Calculated properties

Formula  Space group  Functional  Lattice constant a [Å]  Unit-cell edge length b [Å]  c [Å]
SbAuF6  P-1  PBEsol  5.353  5.818  5.909